DFT results

crystal, space group, system, functional, remark, result
wurtzite Al0.75Sc0.25N doped with 25% Ga on the cation sites, -, "stress-free, one quasi-random Al24Sc12Ga12N48 cell", DFT-HSE06, the same calculation in r2SCAN+rVV10 missed its lab check, square of the thickness-mode electromechanical coupling factor kt 11.7 %
fragmentation of gaseous IrCl2Br⁺ to IrCl2⁺ and a neutral Br atom, -, -, ωB97M-V//ωB97X-D3(BJ), not checked against measurements; a ground state's spin is unsure, fragmentation energy at 0 K 2.29 eV
silicon (Si), -, "substitutional Mg atom (MgSi), charge -1, C3v but nearly Td symmetry, atom: the defect's Mg, with 4 Si as neighbours", DFT-r2SCAN, a nearby empty level may soften the modes too much, "maximum eigenvalue of the atom's 3×3 on-site Hessian block (all other atoms frozen) 8.40 eV/Å²; on-site IFC (intermediate axis, other atoms fixed) 7.19 eV/Å²; lowest eigenvalue of the single-atom Hessian (all other atoms frozen) 5.43 eV/Å²"
Cl on Se's site beside Cl on Se's site in the same plane in free-standing monolayer 2H-WSe2, -, -, DFT-HSE06, "a lower bound, as the guest's own compounds aren't counted; not checked against measurements", "formation energy in charge state 0, W-rich conditions, with Cl in equilibrium with Cl2 gas 0.69 eV; formation energy in charge state 0, Se-rich conditions, with Cl in equilibrium with Cl2 gas 2.64 eV"
amorphous InGaZnO4 of low density (5.24 g/cm³), -, "Zn atom (neighbours O at 1.87, 1.91 and 1.99 Å; H at 1.74 Å; nearest metal Ga at 2.84 Å; 1.74 Å from the defect) at interstitial H (charge 0; as H on metal; nearest metals Zn at 1.7 Å, Zn at 1.8 Å, In at 3.0 Å, Zn at 3.1 Å and Ga at 3.5 Å)", HSE06 on r²SCAN geometries, a learned potential made the glass; the structure isn't a minimum in HSE06; this form is never the stable one in HSE06, s-projected atomic spin population (PAW sphere) -0.002 electrons; α minus β p-electron population in the atom's PAW sphere 0.036 electrons; atomic d spin population ρd within the PAW radius 0.051 electrons
gallium nitride (GaN), -, "Ge substitutional on N (GeN), net spin 0 μB at charge +5 and 1 μB at charge +4, in a metastable form at charge +4", HISS, it has rearranged away from the named sites; the same atoms are lower as another defect; one charge is never the lowest (negative U); an unsure charge correction; such values missed their lab check, "Eem for electron capture at q = +5 (vertical, if radiative) 1.15 eV; vertical optical transition energy for hole ionization at q = +5 2.90 eV"
"clean Si(001)-2×1, strained by −3.0% in its plane, with its top layer of Sb", -, "reaction 2 Sb (top layer) → Sb2(g) + a dimer vacancy (desorption of a group V dimer) at the two atoms of one dimer (bare Sb and bare Sb), 2.22 nm² cell", r²SCAN+rVV10, for the first to leave a perfect terrace, ΔZPE of reaction (to separated products) -0.07 eV
clean Ru(0001), -, "trimethylaluminium adsorbed on a full inhibitor layer of butanethiol (bound by BuSH → C4H9S* + ½ H2; 5.7 per nm²), 1.57 nm² cell", transition-state theory on optB88-vdW//r²SCAN+rVV10, not checked against measurements; with estimated vibrations, molecular desorption activation energy from the local Arrhenius slope at 250 °C 0.40 eV; common logarithm of k_des in s⁻¹ for the molecularly adsorbed species leaving intact at 150 °C 11.1; common logarithm of k_des in s⁻¹ for the molecularly adsorbed species leaving intact at 250 °C 12.0; common logarithm of k_des in s⁻¹ for the molecularly adsorbed species leaving intact at 350 °C 12.6
4H-silicon carbide, P63mc, "W interstitial defect (W_i), 4H polytype, neutral, averaged over directions", HSE06 (partly with r²SCAN force constants) + T-matrix and Boltzmann transport, "the same calculation in r2SCAN missed its lab check; rough, as it's largely extrapolated to long waves; from a small supercell, whose images affect the defect strongly", lattice thermal conductivity (LTC) with 1 × 10^21 defects/cm^3 at room temperature 31.3 W m⁻¹ K⁻¹
gaseous SnF(OH)3, -, name: fluorotrihydroxotin, binary-encounter-Bethe (BEB) theory on Hartree-Fock orbitals with an ωB97M-V threshold, not checked against measurements, total electron-impact ionization cross section at 15 eV 0.232 Å²; total electron-impact ionization cross section at 20 eV 1.62 Å²; total electron-impact ionization cross section at 30 eV 4.48 Å²; total electron-impact ionization cross section at 50 eV 7.35 Å²; total electron-impact ionization cross section at 70 eV 8.43 Å²; total electron-impact ionization cross section at 100 eV 8.78 Å²
"amorphous Si2N2O with 1.7 NH2, 3.4 OH and 3.4 NH per nm²", -, "etch step (*NH)2(*O)Si(OH) + H2O(g) → (*NH)(*O)Si(OH)2 + *NH2 (H2O breaking the Si-N back bond), at the Si that starts bonded to O at 1.62, O at 1.66, N at 1.70 and N at 1.73 Å, whose 1.73 Å bond breaks, 1.18 nm² cell", rev-vdW-DF2//r²SCAN+rVV10, "r2SCAN+rVV10 missed its lab check on barriers; its edge-sharing tetrahedra may be unusually reactive; one patch of a glass that a learned potential made; one site of one small amorphous model; the surface is metastable, as it has a lower form", ΔE‡ relative to the adsorbed reactants 1.40 eV; transition-state energy relative to the separated reactants 0.72 eV; reverse activation barrier 1.48 eV
amorphous indium zinc oxide (1:5 In:Zn) with one O replaced by F, -, "at an O site originally bonded to Zn at 1.96 Å, Zn at 1.98 Å, Zn at 2.00 Å, In at 2.23 Å", HSE06 (relaxed in HSE06), a learned potential made the glass; not checked against measurements; one site in one model, transition level (+/-) below Ec -1.06 eV
a-In–Ga–Zn–O with cation ratio In:Ga:Zn = 3:1:2, -, "O atom (bonded to 2 In and 2 Zn at 2.02 to 2.25 Å), defect-free, quenched sample 6", r²SCAN with semicore states, such values missed their lab check; a learned potential made the glass, NQCC C_Q for ¹⁷O -2.88 MHz
rutile germanium dioxide, P42/mnm, "Ge vacancy (VGe), charge -1, spin 1/2, about Cs symmetry, nucleus: O with 1 O at 1.33 Å, part of the defect and with the most spin", DFT-HSE06, the state is in doubt, Fermi contact hyperfine coupling a_iso of ¹⁷O -56.4 MHz; anisotropic ¹⁷O hyperfine coupling constant b (A∥ = a + 2b) -133 MHz; ¹⁷O quadrupole coupling constant 20.1 MHz; EFG asymmetry parameter η 0.62; Voronoi spin population of the atom 0.750 electrons; s-projected spin magnetization within the atom's PAW sphere 0.012 electrons
one Ne atom on free-standing monolayer h-BN with a four-atom hole (one N and its three neighbours) whose 6 rim atoms each carry one H, -, at the transition state for passing through, r²SCAN+rVV10, -, maximum atomic displacement in the sheet 0.19 Å; E_def(sheet) 0.08 eV; total spin moment Ms 0.00 Bohr magnetons
Ni at the coincidence-site-lattice interface Ru(0001)/β-Si3N4(0001), -, "one solute atom per 1.58 nm², matched at 25:3 surface cells, rotated by 30°, Si3N4 strained by 2.6% and 2.6%", DFT-r2SCAN, "not checked against measurements; an idealized interface, with no sites tried inside the Si3N4", "solute binding energy at the most stable site relative to a substitutional site in bulk Ru, negative if bound -0.92 eV"